Computed values

## Mn2NiIn3 [P4/mmm]
MACE-MPA-0 (machine-learned potential) results
shear modulus (VRH average): 34.21 GPa
aggregate Young's modulus Y (VRH): 89.76 GPa
c11: 102.2 GPa
c12: 66.08 GPa
c13: 67.95 GPa
c33: 108.3 GPa

## S1 Te1 W1 [P63mc]
r2SCAN+D3(BJ) results
shear modulus (VRH average): 42.13 GPa
aggregate Young's modulus Y (VRH): 100.7 GPa
c11: 194.5 GPa
c12: 36.64 GPa
c13: 12.64 GPa

## Cl1 Cs1 F1 [I4/mmm]
SevenNet-0 (machine-learned potential) results
shear modulus (VRH average): 4.11 GPa
aggregate Young's modulus Y (VRH): 11.24 GPa
c11: 20.23 GPa
c12: 10.40 GPa
c13: 8.82 GPa
c33: 32.46 GPa

## O7 Sc2 Sr3 [I4/mmm]
MACE-MPA-0 (machine-learned potential) results
shear modulus (VRH average): 41.85 GPa
aggregate Young's modulus Y (VRH): 111.1 GPa
c11: 208.9 GPa
c12: 57.05 GPa
c13: 60.38 GPa
c33: 191.7 GPa

## Mn1 Sn2 Ti1 Y1 [I-4m2]
MACE-MPA-0 (machine-learned potential) results
shear modulus (VRH average): 25.35 GPa
aggregate Young's modulus Y (VRH): 67.24 GPa
c11: 75.90 GPa
c12: 60.82 GPa
c13: 47.18 GPa
c33: 124.9 GPa

## Ge1 O4 Zn2 [I-42d]
MACE-MPA-0 (machine-learned potential) results
shear modulus (VRH average): 38.54 GPa
aggregate Young's modulus Y (VRH): 103.9 GPa
c11: 141.9 GPa
c12: 98.65 GPa
c13: 98.65 GPa
c33: 150.5 GPa

## Ag1 Cs1 F6 Ge1 [P312]
PBEsol results
shear modulus (VRH average): 6.43 GPa
aggregate Young's modulus Y (VRH): 17.75 GPa
c11: 44.12 GPa
c12: 35.41 GPa
c13: 15.69 GPa

## Rb2NaP [P63/mmc]
BLYP+D3(BJ) results
shear modulus (VRH average): 11.21 GPa
aggregate Young's modulus Y (VRH): 27.84 GPa
c11: 35.61 GPa
c12: 12.06 GPa
c13: 10.37 GPa